Calculated properties

## Rb5(NO2)(OH)4 [P1]
HSE06+D3 results
average volume per atom: 17 Å³/atom